Simulation summary

HfNbSi2As2 [P4mm]
functional: rev-vdW-DF2
E_f: -0.67 eV/atom

CdHg5S4Te2 [P3m1], uniaxial strain ε = +3% along [11-20]
functional: DFT (PBEsol)
remark: without LO-TO splitting
top zone-centre optical mode: 269 cm^-1

CoPtCu [Imm2]
functional: r2SCAN meta-GGA
E_f: -0.07 eV/atom

LaPdZn2Si [Imm2]
functional: DFT (PBEsol)
average DOS within approximately ±0.2 eV of the Fermi level: 0.529 states/eV per atom
Hill shear modulus: 36.57 GPa
Young's modulus (Voigt–Reuss–Hill average): 98.10 GPa
ħω_p (directional average): 4.697 eV
ρ0λ averaged over transport directions: 14.04 10⁻¹⁶ Ω m²
ν (Hill average): 0.341